Simulation summary

Q: What does HSE06 on r2SCAN geometries give for an O atom (bonded to 3 In at 2.05 to 2.13 Å) in amorphous oxide of In and Ga in the atomic ratio 3:1 (pristine structure from quench run 4) (remark: such values missed their lab check; a learned potential made the glass)?
A: The oxygen-17 quadrupolar coupling C_Q is 5.92 MHz.

Task: estimate the LAK on r2SCAN geometries result for an O atom (bonded to 3 In and 1 Ga; to 2 In and 1 Ga without the defect; 3.67 Å from the defect) at interstitial H (charge -1; as H on metal; nearest metals Zn at 1.7 Å, Ga at 1.7 Å, Zn at 2.3 Å, Zn at 2.7 Å and Ga at 3.1 Å) in amorphous In-Ga-Zn oxide (In:Ga:Zn = 4:1:1) (remark: such values missed their lab check; a learned potential made the glass; usually not the lowest form at this charge; the sign means little, as η is near 1).
Answer: oxygen-17 quadrupolar coupling C_Q -2.92 MHz

Q: What does HSE06 on r2SCAN geometries give for an O atom (bonded to 1 In and 2 Ga; 2.72 Å from the defect) at interstitial H (charge -1; as H on metal; nearest metals Ga at 1.6 Å, Zn at 3.0 Å, In at 3.0 Å, Zn at 3.1 Å and Ga at 3.2 Å) in InGaZnO$_{4}$ (amorphous, quench rate = 270 K/ps) (remark: such values missed their lab check; a learned potential made the glass; usually not the lowest form at this charge; includes a lasting rearrangement of the glass)?
A: The oxygen-17 quadrupolar coupling C_Q is 5.18 MHz.

Task: estimate the LAK on r2SCAN geometries result for an O atom (of a hydroxyl; neighbours Zn at 2.03 Å (which has 5 O), Zn at 2.10 Å (4 O), In at 2.23 Å (5 O); H at 0.976 Å; 0.98 Å from the defect) at interstitial H (charge +1; as a hydroxyl; nearest metals Zn at 2.5 Å, Zn at 2.6 Å, In at 2.8 Å, Zn at 2.9 Å and Zn at 3.0 Å) in amorphous 2:1:2 indium-gallium-zinc oxide (remark: such values missed their lab check; a learned potential made the glass).
Answer: oxygen-17 quadrupolar coupling C_Q -6.35 MHz and EFG tensor asymmetry 0.31

Q: What does LAK on r2SCAN geometries give for an O atom (neighbours Zn at 1.88 Å (which has 3 O), Ga at 1.97 Å (4 O), Zn at 2.04 Å (4 O), Zn at 2.07 Å (4 O); 2.38 Å from the defect) at an O vacancy (charge +2; the missing O was bonded to 1 Ga and 3 Zn; nearest metals Ga at 2.1 Å, Zn at 2.4 Å, Zn at 2.4 Å, Zn at 2.6 Å and Zn at 2.9 Å) in amorphous 1:3:6 indium-gallium-zinc oxide (remark: such values missed their lab check; a learned potential made the glass; includes a lasting rearrangement of the glass)?
A: The oxygen-17 quadrupolar coupling C_Q is 1.48 MHz and the EFG tensor asymmetry is 0.25.

Q: What does LAK on r2SCAN geometries give for an O atom (bonded to 3 Ga; 3.55 Å from the defect) (the higher in coupling of 2 such) at interstitial H (charge +1; as a hydroxyl; nearest metals Ga at 2.4 Å, Ga at 2.5 Å, Ga at 2.6 Å, Ga at 2.6 Å and Ga at 2.7 Å) in amorphous form of Ga$_{2}$O$_{3}$ (remark: such values missed their lab check; a learned potential made the glass)?
A: The oxygen-17 quadrupolar coupling C_Q is 5.74 MHz.

Q: What does r²SCAN give for an O atom (bonded to 1 In, 1 Ga and 1 Zn at 1.83 to 2.02 Å) in amorphous 4:2:3 indium-gallium-zinc oxide (pristine structure from quench run 2) (remark: such values missed their lab check; a learned potential made the glass)?
A: The oxygen-17 quadrupolar coupling C_Q is 4.90 MHz and the EFG tensor asymmetry is 0.51.

Q: What does r²SCAN give for an O atom (bonded to 3 In and 1 Zn; 3.00 Å from the defect) at an O vacancy holding one H (charge -1; as H on metal; the missing O was bonded to 2 In and 2 Zn; nearest metals In at 1.6 Å, In at 1.9 Å, In at 2.5 Å, Zn at 2.5 Å and Zn at 2.8 Å) in amorphous 5:1:6 indium-gallium-zinc oxide (remark: such values missed their lab check; a learned potential made the glass; it may ionize in a larger cell; metals trap two of the electrons, and in HSE06 such forms are almost never as stable as charge +1; includes a lasting rearrangement of the glass; the sign means little, as η is near 1)?
A: The oxygen-17 quadrupolar coupling C_Q is 2.48 MHz and the EFG tensor asymmetry is 0.94.

Task: estimate the HSE06 on r2SCAN geometries result for an O atom (bonded to 2 In, 1 Ga and 1 Zn; 3.69 Å from the defect) at an O vacancy holding two H (charge +2; as one H on metal and a hydroxyl; the missing O was bonded to 3 In and 1 Zn; nearest metals Zn at 1.9 Å, In at 2.0 Å, In at 2.3 Å, In at 2.9 Å and Zn at 3.7 Å) in amorphous 1:1:2 indium-gallium-zinc oxide (remark: such values missed their lab check; a learned potential made the glass).
Answer: oxygen-17 quadrupolar coupling C_Q 3.58 MHz

Task: estimate the HSE06 on r2SCAN geometries result for an O atom (bonded to 2 Ga and 1 Zn; to 1 In, 2 Ga and 1 Zn without the defect; 2.34 Å from the defect) at an O vacancy (charge 0; the missing O was bonded to 2 In and 2 Ga; nearest metals In at 2.1 Å, In at 2.1 Å, Ga at 2.1 Å, Ga at 2.4 Å and In at 3.5 Å) in amorphous In-Ga-Zn oxide (In:Ga:Zn = 3:2:1) (remark: such values missed their lab check; a learned potential made the glass).
Answer: oxygen-17 quadrupolar coupling C_Q 3.96 MHz

Task: estimate the r²SCAN result for an O atom (bonded to 3 In; 3.28 Å from the defect) at interstitial H (charge -1; as H on metal; nearest metals Ga at 1.8 Å, In at 1.9 Å, Ga at 2.8 Å, In at 3.1 Å and In at 3.3 Å) in amorphous 2:2:1 indium-gallium-zinc oxide (remark: such values missed their lab check; a learned potential made the glass; usually not the lowest form at this charge).
Answer: oxygen-17 quadrupolar coupling C_Q 4.36 MHz and EFG tensor asymmetry 0.60

Q: What does HSE06 on r2SCAN geometries give for an O atom (bonded to 3 In and 1 Ga at 1.82 to 2.49 Å) in amorphous oxide of In and Ga in the atomic ratio 1:2 (pristine structure from quench run 1) (remark: such values missed their lab check; a learned potential made the glass)?
A: The oxygen-17 quadrupolar coupling C_Q is -1.55 MHz.